Simulation summary

Q: What does r²SCAN give for Mn at the Σ13 (510)[001] symmetric tilt grain boundary in fcc Cu (one solute atom per 0.98 nm²) (remark: only its sign was checked against measurements)?
A: The ΔW_sep per solute atom (Rice-Wang), solute at the most stable site of either fracture surface, negative for embrittlement is 0.40 eV and the W_sep(segregated) − W_sep(clean), solute at the lowest-energy site on either fracture surface is 0.07 J m⁻².

Task: estimate the GGA-PBEsol result for Mn at the Σ17 (530)[001] symmetric tilt grain boundary in bcc Mo (one solute atom per 0.87 nm²) (remark: only its sign in r2SCAN was checked against measurements).
Answer: ΔW_sep per solute atom (Rice-Wang), solute at the most stable site of either fracture surface, negative for embrittlement -0.12 eV